Measurements on Ag2ZnGeS4 (tetragonal) find a density of 4.6799 g/cm³ (calculated from X-ray lattice parameters). When kesterite-type Ag₂ZnGeS₄ is calculated with r²SCAN+rVV10, the density is 4.73 g/cm3, the formation energy ΔEcp relative to the most competing phases is -10 meV/atom and the E_coh is 3.52 eV per atom. When V16Se15Br (space group Cm) is calculated with r2SCAN meta-GGA, the density is 5.80 g/cm3, the formation energy ΔEcp relative to the most competing phases is 59 meV/atom and the E_coh is 4.56 eV per atom. When monoclinic GeC₆P₂H₁₈Cl₄ (space group P2₁/c, No. 14) is calculated with r²SCAN+rVV10, the density is 1.79 g/cm3, the formation energy ΔEcp relative to the most competing phases is 0 meV/atom and the E_coh is 3.77 eV per atom. We ran r2SCAN meta-GGA on hexagonal Ti₁₂AlSi₃C₈ (space group P6₃/mmc, No. 194) and found that its density is 4.45 g/cm3, its formation energy ΔEcp relative to the most competing phases is 1 meV/atom, its E_coh is 6.53 eV per atom and its D(EF) is 0.33 per eV per atom. We ran r2SCAN meta-GGA on tetragonal Al₂BiSb (space group I4̄2d, No. 122) and found that its density is 5.19 g/cm3, its formation energy ΔEcp relative to the most competing phases is 3 meV/atom and its E_coh is 3.14 eV per atom. When monoclinic ordered In₀.₁₂₅Ga₀.₈₇₅N (space group Cm, No. 8) is calculated with r2SCAN meta-GGA, the density is 6.26 g/cm3, the formation energy ΔEcp relative to the most competing phases is 30 meV/atom and the E_coh is 4.34 eV per atom. We ran r²SCAN+rVV10 on tetragonal Zr₃Sb (space group I4̄, No. 82) and found that its density is 7.14 g/cm3, its E_coh is 5.78 eV per atom and its D(EF) is 0.596 per eV per atom. Experiment gives ErIr3B2 (C2/m) a density of 16.16 g/cm³ (calculated from unit cell, X-ray diffraction). When hexagonal ErIr₃B₂ (space group P6/mmm, No. 191) is calculated with r2SCAN meta-GGA, the density is 16.01 g/cm3, the formation energy ΔEcp relative to the most competing phases is 5 meV/atom and the D(EF) is 0.30 per eV per atom. When La16Pd15SnSb32 (space group I-42m) is calculated with r²SCAN+rVV10, the density is 7.91 g/cm3, the formation energy ΔEcp relative to the most competing phases is 14 meV/atom, the E_coh is 4.53 eV per atom and the D(EF) is 0.57 per eV per atom. When tetragonal Ti₅SiSb₂ (space group I4/mcm, No. 140) is calculated with DFT (PBEsol), the density is 6.30 g/cm3, the formation energy ΔEcp relative to the most competing phases is -47 meV/atom and the D(EF) is 0.88 per eV per atom. When ZnAl2GeN4 (space group Pmn21) is calculated with r²SCAN+rVV10, the density is 4.76 g/cm3, the formation energy ΔEcp relative to the most competing phases is -3 meV/atom and the E_coh is 5.09 eV per atom. When cubic AgS₂ (space group Pa3̄, No. 205) is calculated with r2SCAN meta-GGA, the density is 4.80 g/cm3, the formation energy ΔEcp relative to the most competing phases is -19 meV/atom, the E_coh is 2.99 eV per atom and the D(EF) is 0.44 per eV per atom. We ran DFT (PBEsol) on Mg2GeN2 (space group P42/mbc) and found that its density is 4.19 g/cm3, its formation energy ΔEcp relative to the most competing phases is 100 meV/atom and its D(EF) is 0.03 per eV per atom. When hexagonal Ti₄SiN₃ (space group P6₃/mmc, No. 194) is calculated with r2SCAN meta-GGA, the density is 4.99 g/cm3, the formation energy ΔEcp relative to the most competing phases is 32 meV/atom, the E_coh is 6.34 eV per atom and the D(EF) is 0.44 per eV per atom. We ran r²SCANh on Cu8TlAl27As18Se18 (space group Pm) (no spin) and found that its density is 4.31 g/cm3. We ran r2SCAN meta-GGA on cubic VCo (space group Pm3̄m, No. 221) (no spin) and found that its density is 7.85 g/cm3, its E_coh is 4.55 eV per atom and its D(EF) is 2.461 per eV per atom.